Computed values

NbMo2CN2 in P-6m2, +1% biaxial strain in the (11-20) plane by DFT-PBE → density of states N(E) averaged over approximately E_F ± 0.2 eV 0.303 states/eV per atom
In7AlN8 in Cm, monoclinic by DFT-r2SCAN → electron effective mass m* 0.06 m_e
LaYAl2O6 in P-3m1, trigonal by DFT-PBE (remark: without LO-TO splitting) → top zone-centre optical mode 856 cm-1
HfNbN2 in P-6m2, hexagonal, at a pressure of 15 GPa by DFT-PBEsol → lowest Γ-point phonon frequency excluding acoustic modes (imaginary reported as negative) 160.6 cm-1
LaPb3 in Pm-3m, cubic, at the lattice parameters of LaSn3 by AM05 → density of states N(E) averaged over approximately E_F ± 0.2 eV 0.611 states/eV per atom
Mo3S5Te, two-dimensional (2D) nanosheet by r2SCAN+rVV10 → harmonic mean of the directional hole effective masses 0.647 m_e
MoAg in Cmmm, orthorhombic, -1% [001] uniaxial strain by DFT-PBE → density of states N(E) averaged over approximately E_F ± 0.2 eV 0.733 states/eV per atom, strain energy E_s 0.698 meV atom⁻¹, σ (uniaxial, tension positive) -1.245 GPa
In4GaSb5 in Imm2, +2.4% shear strain between [010] and [100] by PET-MAD-S 1.6 (machine-learned potential) → strain energy E_s 0.834 meV atom⁻¹, τ_shear 0.338 GPa